Computed values

Calculations on CaPdRhP2 (I-4m2) (on the lattice of CaPdNiP2) with GGA-PBEsol yield a phonon-limited basal-plane resistivity at room temperature of 40.37 μΩ-cm, an e-ph resistivity at room temperature (I ∥ c) of 11.87 μΩ-cm, a dimensionless electron–phonon coupling λ$_{el}$-ph of 0.323 and an electron mean free path (EMFP) at room temperature of 9.823 nm.

Calculations on tetragonal PtGe (P4/nmm) with GGA-PBEsol yield a phonon-limited basal-plane resistivity at room temperature of 11.49 μΩ-cm, an e-ph resistivity at room temperature (I ∥ c) of 10.54 μΩ-cm, a dimensionless electron–phonon coupling λ$_{el}$-ph of 0.202 and an electron mean free path (EMFP) at room temperature of 20.14 nm.